Within r²SCAN+rVV10 with HSE06 band edges, In on Y's site in YSc2In3Se6 (C2/m) (remark: further charges may be stable) is found to have a (−2/0) charge transition level above the VBM of 0.12 eV and a (−2/0) charge transition level below the CBM of 0.61 eV.
Antisite O on the F sublattice in Rb$_{2}$Bi$_{2}$Se$_{3}$O$_{9}$F$_{2}$ (Cm) was studied in r²SCAN with HSE06 band edges (remark: further charges may be stable), where its (−1/0) charge transition level above the VBM equals 1.04 eV and its (−1/0) charge transition level below the CBM equals 3.49 eV.
Within DFT-HSE06, substitutional F on the Se site in Ga$_{2}$CuAgSe$_{4}$ (I-4) is found to have a (−1/+1) charge transition level above the VBM of 1.17 eV and a (−1/+1) charge transition level below the CBM of 0.13 eV.
Substitutional C on the O site in B-type Dy$_{2}$O$_{3}$ (site 2a at 0 0 0) was studied in DFT-HSE06 (remark: 4f levels left out), where its (+3/+4) charge transition level above the VBM equals 2.29 eV, its (+3/+4) charge transition level below the CBM equals 3.27 eV, its (−1/0) charge transition level above the VBM equals 2.86 eV, its (−1/0) charge transition level below the CBM equals 2.70 eV, its (−2/−1) charge transition level above the VBM equals 3.52 eV and its (−2/−1) charge transition level below the CBM equals 2.03 eV.
Within DFT-HSE06, substitutional La on the Hg site in wurtz-stannite HgCu$_{2}$SiS$_{4}$ (remark: further charges may be stable) is found to have a (0/+1) charge transition level above the VBM of 1.62 eV and a (0/+1) charge transition level below the CBM of 0.02 eV.
A Te vacancy defect in Sb$_{2}$OTe$_{2}$ (C2/m) (site 4i at 0.35 0 0.41) was studied in r²SCAN+rVV10 with HSE06 band edges (remark: further charges may be stable), where its (+1/+2) charge transition level above the VBM equals 0.07 eV and its (+1/+2) charge transition level below the CBM equals 0.34 eV.
Within DFT-HSE06, substitutional N on the S site in ordered Mg$_{0.5}$Cd$_{0.25}$Zn$_{0.25}$S (I-42m) is found to have a (+1/+2) charge transition level above the VBM of 0.35 eV, a (+1/+2) charge transition level below the CBM of 3.11 eV, a (−1/+1) charge transition level above the VBM of 1.02 eV and a (−1/+1) charge transition level below the CBM of 2.44 eV.
Within DFT-r2SCAN, substitutional C on the O site next to substitutional Ge on the Ga site in β-Ga$_{2}$O$_{3}$ (remark: the host may rearrange around C_O–Ge_Ga(+7); C_O–Ge_Ga(+7) may not be converged; C_O–Ge_Ga(+5) may not be converged; the host may rearrange around C_O–Ge_Ga(+5)) is found to have a (+5/+7) charge transition level above the VBM of -0.11 eV.
Within r²SCAN with HSE06 band edges, antisite Si on the Zn sublattice in ordered ZnSiAs$_{1.5}$P$_{0.5}$ (C2) is found to have a (+1/+2) charge transition level above the VBM of 1.14 eV, a (+1/+2) charge transition level below the CBM of 0.65 eV, a (0/+1) charge transition level above the VBM of 1.42 eV and a (0/+1) charge transition level below the CBM of 0.37 eV.
A native As interstitial in Sr$_{2}$BaAs$_{2}$ (P-3m1) was studied in DFT-HSE06 (remark: further charges may be stable), where its (−3/−1) charge transition level above the VBM equals 1.64 eV and its (−3/−1) charge transition level below the CBM equals 0.38 eV.
Substitutional Ni on the Mg site in ordered MgSiAs$_{1.5}$P$_{0.5}$ (C2) was studied in DFT-HSE06, where its (−1/0) charge transition level above the VBM equals 1.13 eV and its (−1/0) charge transition level below the CBM equals 0.71 eV.
A H interstitial in AgNa$_{4}$F$_{5}$ (Immm) was studied in r²SCAN with HSE06 band edges, where its (−1/+1) charge transition level above the VBM equals 2.27 eV and its (−1/+1) charge transition level below the CBM equals 1.41 eV.